PBE run on W in Im-3m, -0.75% biaxial strain in the (110) plane finished: average DOS within approximately ±0.2 eV of the Fermi level = 0.457 states/eV per atom, Fermi velocity averaged over the Fermi surface = 8.121 10⁵ m/s, elastic strain energy = 3.676 meV atom⁻¹, direction-averaged in-plane stress σip (positive for tension) = -4.149 GPa
revPBE run on Ga2AlN2As in P3m1 finished: average DOS within approximately ±0.2 eV of the Fermi level = 0.144 states/eV per atom
PBEsol run on Ca3In in Fm-3m, no. 225, biaxial ε∥ = +1.5%, (111) plane finished: average DOS within approximately ±0.2 eV of the Fermi level = 0.686 states/eV per atom, Fermi velocity averaged over the Fermi surface = 4.206 10⁵ m/s, elastic strain energy = 2.984 meV atom⁻¹, direction-averaged in-plane stress σip (positive for tension) = 0.972 GPa
PBE run on Sn3CGe2 in I-4m2, +4.5% uniaxial strain along [110] finished: average DOS within approximately ±0.2 eV of the Fermi level = 0.192 states/eV per atom, elastic strain energy = 10.40 meV atom⁻¹, uniaxial stress σ (positive in tension) = 3.021 GPa
TPSS run on HfNbN2 in P-6m2, no. 187 finished: average DOS within approximately ±0.2 eV of the Fermi level = 0.345 states/eV per atom, Fermi velocity averaged over the Fermi surface = 4.547 10⁵ m/s
PBEsol run on NbSSe in P-3m1 finished: average DOS within approximately ±0.2 eV of the Fermi level = 0.883 states/eV per atom
PW91 run on Ge3C in P-4m2, no. 115, uniaxially strained by -1% along [100] finished: average DOS within approximately ±0.2 eV of the Fermi level = 0.114 states/eV per atom
MS2 run on Pd6Si2Ge in P-6, no. 174 finished: average DOS within approximately ±0.2 eV of the Fermi level = 0.203 states/eV per atom
PBEsol run on CsSrFe4As4 in C2/m, no. 12 finished: average DOS within approximately ±0.2 eV of the Fermi level = 0.802 states/eV per atom
PBE run on Fe3NiP4 in Pm, no. 6, uniaxially strained by -1.5% along [100] finished: average DOS within approximately ±0.2 eV of the Fermi level = 0.358 states/eV per atom
LDA run on NiCu5 in C2/m, no. 12 finished: average DOS within approximately ±0.2 eV of the Fermi level = 0.396 states/eV per atom
PBEsol run on KI3 in I4/mmm (remark: doubtful) finished: average DOS within approximately ±0.2 eV of the Fermi level = 0.512 states/eV per atom
BLYP run on Au2VCS in P-6m2, on the lattice of Tl2VCS finished: average DOS within approximately ±0.2 eV of the Fermi level = 1.017 states/eV per atom
PBE+D3(BJ) run on LaZrBr2 in R3m, no. 160 (remark: doubtful: the average over energy may be far from the value at the Fermi level itself, and can even change the other way) finished: average DOS within approximately ±0.2 eV of the Fermi level = 1.123 states/eV per atom
LDA run on TiReS4 in P-6m2, no. 187, 6 GPa finished: average DOS within approximately ±0.2 eV of the Fermi level = 0.814 states/eV per atom
PBE run on Hf3Pt in P63/mmc, no. 194, 10 GPa finished: average DOS within approximately ±0.2 eV of the Fermi level = 0.946 states/eV per atom
LDA run on NiAs-type NiBi in P63/mmc, +0.8% biaxial strain in the (11-20) plane finished: average DOS within approximately ±0.2 eV of the Fermi level = 0.655 states/eV per atom
LDA run on TiMoS2Te2 in P-6m2, no. 187 finished: average DOS within approximately ±0.2 eV of the Fermi level = 0.656 states/eV per atom, largest atomic spin magnetic moment = 0.000 Bohr magnetons
PBE run on AgCuSn in I4/mmm, no. 139, ε = +2% along [110], all other strain components zero finished: average DOS within approximately ±0.2 eV of the Fermi level = 0.346 states/eV per atom, elastic strain energy = 2.206 meV atom⁻¹, uniaxial stress σ (positive in tension) = 1.645 GPa
PBEsol run on cubic SrNbO3, uniaxially strained by +0.8% along [111] (remark: doubtful) finished: average DOS within approximately ±0.2 eV of the Fermi level = 0.237 states/eV per atom
TPSS run on PbSiGe2 in Pmm2, no. 25, uniaxially strained by -0.8% along [100] finished: average DOS within approximately ±0.2 eV of the Fermi level = 0.072 states/eV per atom
PBEsol run on Si2CGe in Pmn21, +1.2% shear strain between [001] and [010] finished: average DOS within approximately ±0.2 eV of the Fermi level = 0.133 states/eV per atom, elastic strain energy = 0.734 meV atom⁻¹, shearing stress = 1.319 GPa
r2SCAN run on NbNBr in Pmn21, +1.5% uniaxial strain along [100] finished: average DOS within approximately ±0.2 eV of the Fermi level = 0.429 states/eV per atom
LDA run on AlVTe4 in P-6m2, on the lattice of GaVTe4 finished: average DOS within approximately ±0.2 eV of the Fermi level = 0.794 states/eV per atom, spin polarization near the Fermi level = -28.75 %, largest atomic spin magnetic moment = 0.673 Bohr magnetons